At the HSE06 on r²SCAN+rVV10 geometries level, an unsupported 3-cation-layer HfO2 (210) slab cleaved from the antipolar Pbca phase (10.0 x 5.2 x 5.0 Å reference cell for hkl, uncovered surfaces) (remark: not checked against measurements; it may have no barrier to the lower form; only metastable; the k-mesh can miss a band edge) shows an electron affinity (EA) from the bulk conduction band minimum, higher-vacuum-level face of 0.75 eV and a bulk-based EA of the surface with the lower E_vac of 0.72 eV.

At the r²SCAN+rVV10 level, a free-standing (-101) film of 8 cation layers cut from monoclinic (P21/c) ZrO2 (1×2 cell, bare) (remark: not checked against measurements; the k-mesh can miss a band edge) shows an average bulk-based EA of the two surfaces of 2.53 eV.

According to HSE06 on r²SCAN+rVV10 geometries, a free-standing (110) film of 8 cation layers cut from monoclinic (P21/c) Hf0.5Zr0.5O2 (Hf and Zr in alternate planes, at -1.5% biaxial strain, bare) (remark: not checked against measurements; the k-mesh can miss a band edge) has an electron affinity (EA) from the bulk conduction band minimum, higher-vacuum-level face of 1.34 eV and a bulk-based EA of the surface with the lower E_vac of 1.31 eV.